DFT results

Within r2SCAN, Al diffusion along the Σ7 (321)[-111] symmetric tilt grain boundary in bcc Mo (remark: this method missed its lab check) is found to have an E(substitutional Al) − E(most stable Al state there) of 0.00 eV, an excess energy of the Al_Mo–V_Mo defect complex over the most favorable Al state there of 1.49 eV and an Al interstitial(cy) energy relative to the Al ground-state configuration there of 1.46 eV.

Al diffusion along the coincidence interface of Cu(111) with Ti(0001) (4:3 lattice match, 30° rotation, strains of -0.6% and -0.6% in Ti) was studied in r2SCAN (remark: this method missed its lab check; an idealized interface), where its E(substitutional Al) − E(most stable Al state there) equals 0.00 eV and its excess energy of the Al_Cu–V_Cu defect complex over the most favorable Al state there equals 0.60 eV.

Within PBEsol, Al transport along the coincidence interface of Rh(111) with SiO2(0001) (α-quartz, O-terminated) (13:4 heterointerface supercell, azimuthal angle 13.9°, misfit strain of -1.5% and -1.5% accommodated in SiO2) (remark: the same calculation in r2SCAN missed its lab check; an idealized interface) is found to have an E(substitutional Al) − E(most stable Al state there) of 0.00 eV.

grain-boundary diffusion of Al along the Σ11 (113)[1-10] symmetric tilt boundary of fcc Ir was studied in PBEsol (remark: the same calculation in r2SCAN missed its lab check), where its E(substitutional Al) − E(most stable Al state there) equals 0.00 eV and its excess energy of the Al_Ir–V_Ir defect complex over the most favorable Al state there equals 1.53 eV.